First-principles data

PET-OMat-S (machine-learned potential) gives Co5CrGa4 (space group P4/mmm) a lowest zone-center optical phonon frequency (negative if imaginary) of 76.70 cm-1.